First-principles data

Within PET-OMat-S (machine-learned potential), Ti2As in Pnma, orthorhombic is found to have a formation energy per atom of -0.85 eV atom⁻¹. Within DFT-LDA, MnAl in Pm-3m (+1.6% biaxial strain in the (001) plane) is found to have an average volume per atom of 12.0 A^3/atom. chromium monotelluride in I-4m2, tetragonal was studied in r2SCAN meta-GGA (remark: not the ground state), where its net spin moment equals 0.00 μB/atom. In experiments on CrTe (P63/mmc), the saturation moment per atom is 1.25 μB. Within HSE06 hybrid DFT, Al5P2As2Sb in C2, monoclinic (at the lattice parameters of Ga5P2As2Sb) is found to have a theoretical E_gap of 1.92 eV. Within DFT (PBEsol), ordered BaSn0.75Ge2.25 in Cm, monoclinic is found to have a density of states within about 0.4 eV of the Fermi energy of 0.428 states/eV per atom. Fe4Pt3Ni in Pmmm, orthorhombic was studied in r2SCAN meta-GGA, where its average volume per atom equals 13.3 A^3/atom. Within r2SCAN meta-GGA, KTl2TaSe4 in I-42m, tetragonal is found to have an effective mass of electrons of 1.11 m0. Within HSE06 hybrid DFT, TiAl3-type Pd3In in I4/mmm is found to have an average volume per atom of 16.0 A^3/atom.